DFT results

We ran r²SCAN on Ga_Hf near the a-HfO2/a-InGa3Zn2O8 interface (2.6 Å into the amorphous HfO2 from interface 2, at a site bonded to 6 O) (remark: one site in one model; shallow levels aren't counted) and found that its stable charge across the gap of amorphous InGa3Zn2O8 is -1 e.
When Ga_Al near the a-Al2O3/a-InGa3Zn2O8 interface (0.8 Å into the amorphous Al2O3 from interface 1, at a site bonded to 6 O) is calculated with HSE (remark: one site in one model; shallow levels aren't counted), the stable charge across the gap of amorphous InGa3Zn2O8 is 0.00 e.